* Sc3In on ZnO(10-10): r2SCAN areal energy density of the interface -6.30 J/m²
* R-3m Ba3Nb2O8(0001) on P63mc AlN(10-10): r2SCAN+rVV10 work of separation W_sep 1.79 J/m², shortest interatomic distance across the interface 1.93 Å, interface dipole -5.08 eV
* CoSi2(110) on CaMnO3(001): r2SCAN+rVV10 (remark: this method failed a lab check: work of separation) work of separation W_sep 3.24 J/m²
* P-3m1 Sc2C(0001) on P63/mmc Nb2GaC(0001): r2SCAN+rVV10 work of separation W_sep 3.41 J/m², shortest interatomic distance across the interface 2.81 Å, contact potential difference 0.00 eV
* Al substituting for Ga at the Pd(001)/GaAs(001) interface, areal density 0.78 × 10¹⁴ cm⁻²: r2SCAN (remark: an idealized interface; this method failed its lab check on Si and Ge) interfacial segregation energy relative to bulk GaAs -0.16 eV, ΔΦ_Bn (doped − undoped) 0.00 eV
* FeB4/GaN(000-1) metal-semiconductor junction: r2SCAN areal energy density of the interface 1.76 J/m²
* HoTl(110) on Gd2O3(110): r2SCAN+rVV10 shortest interatomic distance across the interface 2.16 Å, interface dipole 2.83 eV
* H as an interstitial at the interface of Al(001) on Ge(001), 1.55×10¹⁴ per cm²: HSE06 (remark: an idealized interface; the same calculation in r2SCAN failed its lab check) interstitial energy in the germanium interior with respect to the main interface site 1.31 eV, energy of an interstitial at the interface relative to the main interface site 0.00 eV, E(X_Al, interface) − E(X, main interface site) -0.07 eV, interstitial energy in the aluminum interior with respect to the main interface site 0.30 eV
* interface between Mn3Zn and amorphous SiO2: r2SCAN (remark: a learned potential made the glass) effective metal work function 3.951 eV, metal work function after separation from the dielectric 4.196 eV, unrelaxed W_sep 0.334 J/m²
* TiW(100) [bcc (100)] on Sr4As2O(001): r2SCAN+rVV10 shortest interatomic distance across the interface 2.74 Å, interface dipole 2.15 eV
* Ta2C(10-10) on an AlN(10-10) substrate: r2SCAN+rVV10 with HSE06 band edges (remark: this method failed a lab check: a barrier's change between two metals on one substrate) n-type Schottky barrier 2.59 eV, p-type Schottky barrier 3.06 eV
* film of V(110) on CeO2(111): r2SCAN+rVV10 with HSE06 band edges n-type Schottky barrier 0.67 eV